Computed values

| compound | space group | case | functional | resistivity from phonons at 300 K (in the basal plane) [μΩ cm] | resistivity from phonons at 300 K (along c) [μΩ cm] | electron-phonon coupling constant λ | electrons' mean free path at 300 K [nm] |
|---|---|---|---|---|---|---|---|
| CCu$_2$V$_2$ | R$\bar{3}$m, #166 | same cell size and shape as V$_2$Pd$_2$C | r2SCAN | 63.88 | 74.18 | 0.770 | 1.830 |